First-principles data

bare RuO2(110), ordered monolayer of the sulfonic acid C12H26O3S (R-SO3H → RSO3* + H*, R = dodecyl, H* on a surface anion), 5.1 molecules per nm², 2 per cell; rev-vdW-DF2 (remark: this kind of calculation missed its lab check; r2SCAN+rVV10's magnetism here may be an artefact; such tilts were far too large; not every molecule is bonded to the surface; protons moved, so the layer isn't quite the equation's product; without spin, though the layer may be magnetic); average tilt of the tails away from the perpendicular to the surface: 23.5 °
unmodified RuAl (110) surface, ordered monolayer of the carboxylic acid C13H10O2 (R-COOH → RCOO* + ½ H2, R = biphenyl-4-yl), 3.99 molecules per square nanometre, with 2 in the computational cell; rev-vdW-DF2 (remark: this kind of calculation missed its lab check; r2SCAN+rVV10's magnetism here may be an artefact; such tilts were far too large); average tilt of the tails away from the perpendicular to the surface: 12 °
clean Cu(100), ordered monolayer of the thiol C7H8S (R-SH → RS* + ½ H2, R = benzyl), 4.51 molecules per square nanometre, with 2 in the computational cell; rev-vdW-DF2 (remark: this kind of calculation missed its lab check; without the metal adatoms that real thiolates bind; such tilts were far too large); average tilt of the tails away from the perpendicular to the surface: 40.5 °
bare tetragonal SrTiO3(001), TiO2-ended, ordered monolayer of the sulfonic acid C12H26O3S (R-SO3H → RSO3* + H*, R = dodecyl, H* on a surface anion), 2.2 molecules per square nanometre, with 2 in the computational cell; rev-vdW-DF2 (remark: this kind of calculation missed its lab check; such tilts were far too large); average tilt of the tails away from the perpendicular to the surface: 66 °
clean rutile SnO2(110), ordered monolayer of the phosphonic acid C6H2F5O3P (R-PO(OH)2 → RPO3H* + H*, R = pentafluorophenyl, H* on a surface anion), 1.86 molecules per square nanometre, with 2 in the computational cell; rev-vdW-DF2 (remark: this kind of calculation missed its lab check; sensitive to the slab's thickness; such tilts were far too large; protons moved, so the layer isn't quite the equation's product); average tilt of the tails away from the perpendicular to the surface: 41 °
bare Ti(0001), ordered monolayer of the thiol C4H10S (R-SH → RS* + ½ H2, R = butyl), 5.39 molecules per nm², 2 per cell; rev-vdW-DF2 (remark: this kind of calculation missed its lab check; r2SCAN+rVV10's magnetism here may be an artefact; such tilts were far too large; without spin, though the layer may be magnetic); average tilt of the tails away from the perpendicular to the surface: 30 °